[hybrid DFT (HSE06)] H_O (one H on an O site) in amorphous In-Ga-Zn oxide with In:Ga:Zn = 1:2:1, mean over 4 sites with 1 In + 1 Ga + 1 Zn around the site (remark: a learned potential made the glass; not checked against measurements; in r2SCAN it would probably ionise first at some sites): lowest single-hop barrier (charge +1, from H on metal to a hydroxyl) = 1.41 eV
[hybrid DFT (HSE06)] H-occupied O vacancy in amorphous In-Zn oxide with In:Zn = 1:3, average of 4 sites, each surrounded by 2 In + 2 Zn (remark: a learned potential made the glass; not checked against measurements; in r2SCAN it would probably ionise first at some sites): lowest single-hop barrier (charge +1, from H on metal to a hydroxyl) = 1.23 eV
[hybrid DFT (HSE06)] H interstitial in amorphous Ga-Zn-O (Ga:Zn = 1:5), site with 3 Zn neighbours, averaged over 4 sites (remark: a learned potential made the glass; not checked against measurements): lowest single-hop barrier (charge -1, H moves among the metals) = 0.96 eV
[hybrid DFT (HSE06)] H at an interstitial site in amorphous In-Ga-Zn oxide (In:Ga:Zn = 5:1:3 at. ratio), average of 8 sites, each surrounded by 1 In + 1 Zn (remark: a learned potential made the glass; not checked against measurements; in r2SCAN it would probably ionise first at some sites; a larger cell would probably lower r2SCAN's barrier at some sites): lowest single-hop barrier (charge -1, H moves among the metals) = 0.65 eV
[DFT (r2SCAN)] an interstitial H2 molecule in amorphous In-Ga-Zn oxide (In:Ga:Zn = 1:1:4), mean over sites beside voids (remark: a learned potential made the glass; not checked against measurements): lowest single-hop barrier (charge 0, from H2 to one H on metal and a hydroxyl) = 0.38 eV, lowest single-hop barrier (charge 0, H2 moves to another place) = 0.88 eV
[hybrid DFT (HSE06)] interstitial H in amorphous InGaZnO4, mean over 10 sites with 1 In + 1 Zn around the site (remark: a learned potential made the glass; not checked against measurements; in r2SCAN it would probably ionise first at some sites): lowest single-hop barrier (charge -1, H moves among the metals) = 0.89 eV
[HSE06 (relaxed in HSE06)] interstitial H in amorphous In-Zn oxide (In:Zn = 2:1), mean over sites (remark: a learned potential made the glass; not checked against measurements; in r2SCAN it would probably ionise first at some sites; a larger cell would probably lower r2SCAN's barrier at some sites): lowest single-hop barrier (charge -1, H moves among the metals) = 0.97 eV
[HSE06 (relaxed in HSE06)] interstitial H in amorphous In-Ga-Zn oxide (In:Ga:Zn = 5:1:6), mean over sites (remark: a learned potential made the glass; not checked against measurements): lowest single-hop barrier (charge +1, the proton moves to another O) = 0.61 eV
[HISS] an O vacancy holding two H in amorphous In-Ga-Zn oxide (In:Ga:Zn = 2:1:3), mean over sites (remark: a learned potential made the glass; not checked against measurements): lowest single-hop barrier (charge 0, H moves among the metals) = 0.65 eV
[DFT (r2SCAN)] H-occupied O vacancy in amorphous In-Zn oxide with In:Zn = 1:1, averaged over sites (remark: a learned potential made the glass; not checked against measurements; only 9 of 21 sites gave a value; in r2SCAN it would probably ionise first at some sites): lowest single-hop barrier (charge +1, H moves among the metals) = 1.37 eV
[hybrid DFT (HSE06)] O vacancy in amorphous In–Ga–O with a cation ratio In:Ga of 2:1, average over 5 sites, each O site surrounded by 3 In + 1 Ga (remark: a learned potential made the glass; not checked against measurements): lowest single-hop barrier (charge +2, the vacancy moves) = 0.44 eV
[hybrid DFT (HSE06)] H interstitial in amorphous In-Ga-O (In:Ga = 1:5), averaged over sites (remark: a learned potential made the glass; not checked against measurements; a larger cell would probably lower r2SCAN's barrier at some sites): lowest single-hop barrier (charge -1, from H on metal to a hydroxyl) = 1.25 eV
[DFT (r2SCAN)] H-occupied O vacancy in amorphous Ga-Zn oxide with Ga:Zn = 1:2, averaged over sites (remark: a learned potential made the glass; not checked against measurements): lowest single-hop barrier (charge +1, from H on metal to a hydroxyl) = 1.27 eV, lowest single-hop barrier (charge +1, H moves among the metals) = 1.78 eV
[DD-PBE0] an O vacancy in amorphous In-Ga-Zn oxide (In:Ga:Zn = 4:2:3), mean over sites (remark: a learned potential made the glass; not checked against measurements): lowest single-hop barrier (charge +2, the vacancy moves) = 0.60 eV
[hybrid DFT (HSE06)] H_O (one H on an O site) in amorphous In-Ga-Zn oxide with In:Ga:Zn = 4:1:1, average of 3 sites, each surrounded by 3 In + 1 Zn (remark: a learned potential made the glass; not checked against measurements; in r2SCAN it would probably ionise first at some sites): lowest single-hop barrier (charge +1, from H on metal to a hydroxyl) = 1.19 eV, lowest single-hop barrier (charge +1, H moves among the metals) = 1.91 eV
[hybrid DFT (HSE06)] H at an interstitial site in amorphous In-Ga-Zn oxide (In:Ga:Zn = 2:1:1 at. ratio), average of 4 sites, each surrounded by 1 In + 1 Zn (remark: a learned potential made the glass; not checked against measurements; in r2SCAN it would probably ionise first at some sites): lowest single-hop barrier (charge -1, H moves among the metals) = 0.99 eV
[hybrid DFT (HSE06)] interstitial H in amorphous In2O3, mean over 18 sites with 3 In around the hydroxyl's O (remark: a learned potential made the glass; not checked against measurements): lowest single-hop barrier (charge +1, the proton moves to another O) = 0.60 eV
[hybrid DFT (HSE06)] two H sitting in one O vacancy of amorphous In-Zn oxide having In:Zn = 5:1, averaged over sites (remark: a learned potential made the glass; not checked against measurements; a larger cell would probably lower r2SCAN's barrier at some sites): lowest single-hop barrier (charge 0, from two H on metals to one H on metal and a hydroxyl) = 1.08 eV
[HISS] H_O (one H on an O site) in amorphous In-Ga-Zn oxide with In:Ga:Zn = 1:3:2, averaged over sites (remark: a learned potential made the glass; not checked against measurements): lowest single-hop barrier (charge +1, from H on metal to a hydroxyl) = 1.49 eV, lowest single-hop barrier (charge +1, H moves among the metals) = 1.87 eV
[hybrid DFT (HSE06)] H interstitial in amorphous In-Ga-O (In:Ga = 1:1), site with 2 In neighbours, averaged over 5 sites (remark: a learned potential made the glass; not checked against measurements; in r2SCAN it would probably ionise first at some sites): lowest single-hop barrier (charge -1, H moves among the metals) = 1.03 eV
[hybrid DFT (HSE06)] O vacancy in amorphous In–Ga–O with a cation ratio In:Ga of 1:2, average over 13 sites, each O site surrounded by 1 In + 2 Ga (remark: a learned potential made the glass; not checked against measurements): lowest single-hop barrier (charge +2, the vacancy moves) = 0.88 eV
[hybrid DFT (HSE06)] interstitial H in amorphous In-Ga-Zn oxide (In:Ga:Zn = 1:1:2), mean over sites (remark: a learned potential made the glass; not checked against measurements; in r2SCAN it would probably ionise first at some sites): lowest single-hop barrier (charge -1, H moves among the metals) = 0.80 eV
[hybrid DFT (HSE06)] H-occupied O vacancy in amorphous Ga-Zn oxide with Ga:Zn = 1:1, average of 9 sites, each surrounded by 2 Ga + 1 Zn (remark: a learned potential made the glass; not checked against measurements): lowest single-hop barrier (charge +1, from H on metal to a hydroxyl) = 1.41 eV
[HISS] H interstitial in amorphous In-Zn-O (In:Zn = 1:2), averaged over sites (remark: a learned potential made the glass; not checked against measurements; in r2SCAN it would probably ionise first at some sites; a larger cell would probably lower r2SCAN's barrier at some sites): lowest single-hop barrier (charge -1, H moves among the metals) = 0.77 eV